DFT results

Formula; Symmetry; Case; Theory; Photon energy at which the absorption coefficient reaches 10 μm⁻¹ [eV]; Reflectivity at 589 nm [%]; n at 589 nm; Imaginary refractive index (589 nm); n at 193 nm; Imaginary refractive index (193 nm)
trigonal SrPbMgH6; P3m1, trigonal; +3.6% shear deformation between [0001] and [1-100]; optB86b-vdW; 2.870; 26.62; 3.132; 0.005; 1.492; 1.714
InAl4BAs6; Cm; on the lattice of InAl4BP6; r2SCAN; 3.155; 29.32; 3.360; 0.074; 1.674; 3.033